Simulation summary

## LaNiO3 (R-3c)
r2SCAN meta-GGA results
density: 7.24 g/cm³
energy above competing phases: -65 meV/atom
cohesive energy: 5.91 eV/atom
states at Fermi level: 0.12 per eV per atom
lab value: density = 7.219 g/cm³ (rhombohedral)